According to DFT (PBEsol), substitutional Ta on the Ti site in Ti₃Ni₂Au₃ (space group P6̄2m, No. 189) (1 in 9) (remark: doubtful: the average over energy may be far from the value at the Fermi level itself, and can even change the other way) has a density of states N(E) averaged over approximately E_F ± 0.4 eV of 0.903 states/eV per atom.
At the HSE12s level, a neutral Ni-on-Co antisite in FeCo₃Ni₃ (space group P6₃/m, No. 176) (28-atom cell) (remark: doubtful: the cells may be in different spin or electronic states, so their differences needn't come from the stated change) shows a density of states N(E) averaged over approximately E_F ± 0.4 eV of 0.233 states/eV per atom, a spin polarization ratio near the Fermi energy of -13.20 %, a total magnetization of the cell of 47.74 μB and a highest spin moment of any atom of 3.524 μB.
At the DFT (PBEsol) level, a neutral Nb-on-Ta antisite (8-fold site) in Ta₃NbMo₂ (space group P4/mmm, No. 123) (24-atom cell) shows a density of states N(E) averaged over approximately E_F ± 0.4 eV of 0.970 states/eV per atom.
At the HSE06 hybrid DFT level, Y2RuFe3 (space group P63/mmc) shows a density of states N(E) averaged over approximately E_F ± 0.4 eV of 0.502 states/eV per atom, a spin polarization ratio near the Fermi energy of -38.25 % and a highest spin moment of any atom of 2.965 μB.
At the v2-sregTM level, substitutional Sb on the Ta site in TaPd₂ (space group Immm, No. 71) (1 in 9) shows a density of states N(E) averaged over approximately E_F ± 0.4 eV of 0.595 states/eV per atom.
At the DFT (PBEsol) level, substitutional vanadium on the Mo site (site 2 of 2) in K₂Mo₃As₃ (space group P6̄m2, No. 187) (1 in 12) shows a density of states N(E) averaged over approximately E_F ± 0.4 eV of 0.523 states/eV per atom.
According to TASK, substitutional Ga on the Al site (site 3 of 4) in Ti₅Mo₃Al₄N₄ (space group P3m1, No. 156) (25% Ga) has a density of states N(E) averaged over approximately E_F ± 0.4 eV of 0.484 states/eV per atom.
At the r2SCAN meta-GGA level, substitutional In on the Si site (next to 4 Ge, 5 Si, 3 Ta and 2 Ti) in Ti₂Ta₂Ge₃Si₅ (space group C2, No. 5) (1 in 10) shows a density of states N(E) averaged over approximately E_F ± 0.4 eV of 0.280 states/eV per atom.
According to r2SCAN meta-GGA, a neutral vacant In site (site 7 of 8) in In₈N₅As₃ (space group P3m1, No. 156) (48-atom cell) (remark: doubtful) has a density of states N(E) averaged over approximately E_F ± 0.4 eV of 0.164 states/eV per atom.
According to r2SCAN+rVV10, a neutral vacant Co site (next to 6 Co) in TiNb₃Co₇Cu (space group Cm, No. 8) (36-atom cell) (remark: doubtful: the cells may be in different spin or electronic states, so their differences needn't come from the stated change) has a density of states N(E) averaged over approximately E_F ± 0.4 eV of 1.095 states/eV per atom, a spin polarization ratio near the Fermi energy of -9.19 %, a total magnetization of the cell of 28.76 μB and a highest spin moment of any atom of 1.646 μB.
At the r2SCAN+rVV10 level, CoC (space group Fm3̄m, No. 225) shows a density of states N(E) averaged over approximately E_F ± 0.4 eV of 0.768 states/eV per atom.
According to DFT (PBEsol), HfMnCu4Ga2 (space group P4/mmm) has a density of states N(E) averaged over approximately E_F ± 0.4 eV of 0.328 states/eV per atom, a spin polarization ratio near the Fermi energy of 4.01 % and a highest spin moment of any atom of 3.510 μB.
According to DFT (PBEsol), substitutional Cu on the Pt site in RuPtNi₂Al₄ (space group P4/mmm, No. 123) (1 in 4) has a density of states N(E) averaged over approximately E_F ± 0.4 eV of 0.396 states/eV per atom.
According to HSE06 hybrid DFT, substitutional Hf on the Ta site (next to 4 Ta and 4 W) in Ta₄W₃ (space group R3̄m, No. 166) (1 in 16) has a density of states N(E) averaged over approximately E_F ± 0.4 eV of 0.707 states/eV per atom.
According to HSE06 hybrid DFT, SrNiCu2 (space group R3m) has a density of states N(E) averaged over approximately E_F ± 0.4 eV of 0.352 states/eV per atom.
At the HSE06 hybrid DFT level, a neutral Ga-on-Cu antisite in La2Cu2Ga (space group C2/m) (35-atom cell) shows a density of states N(E) averaged over approximately E_F ± 0.4 eV of 0.657 states/eV per atom.